DFT results

r2SCAN predicts that P solute at the fcc Cu Σ5 (001) twist grain boundary (replacing Cu at the most open boundary site, coverage of one solute atom per 0.64 nm²) (remark: this method missed its lab check) has a segregation energy from a substitutional site in bulk Cu (negative if bound) of 0.06 eV.